With DFT (PBEsol), we obtain for MgBi2O6(001) surface [P4_2/mnm, No. 136] (film thickness 14.7 Å) a surface energy per unit area of 1.65 J/m2.
Calculations on Mg5In2Ga(100) surface [I4/mmm, No. 139] (film thickness 8.9 Å) with DFT (r2SCAN) yield a calculated VBM–CBM gap of 0.00 eV.